DFT results

TiFe6Sn6 [P6/mmm], In substituting for Sn (site 1 of 3), 1 in 18 by DFT (PBEsol) (remark: not the ground state) -> substitution energy 0.31 eV
PdCr2Te4 [I4_1/amd], Pb incorporated on the Cr sublattice, 1-in-8 replacement by rev-vdW-DF2 (remark: doubtful: it includes the strain energy of another functional's geometry) -> substitution energy 0.45 eV
CoPd5 [R32], Mn incorporated on the Co sublattice, 1-in-4 replacement by DFT (PBEsol) -> substitution energy -0.89 eV
TiSi3TaC5 [P3m1], N substituting for C (site 2 of 5), 1 in 20 by r2SCAN+D3(BJ)+SOC -> substitution energy -1.48 eV
Sb2S3 [P-1], Se incorporated on the S sublattice (site 1 of 6), 1-in-24 replacement by r2SCAN+rVV10 -> substitution energy 0.24 eV
GeBi2Sb2Te7 [P-3m1], Cl incorporated on the Te sublattice (next to 3 Sb), 1-in-21 replacement by rev-vdW-DF2 (remark: doubtful) -> substitution energy -0.35 eV
La2W3O12 [C2/c], Cu incorporated on the W sublattice (4-fold site), 1-in-6 replacement by hybrid DFT (HSE06) (remark: doubtful) -> substitution energy 11.65 eV
MgZnSn [Cmc2_1], Co incorporated on the Zn sublattice, 1-in-8 replacement by PET-OMat-S (machine-learned potential) -> substitution energy -0.04 eV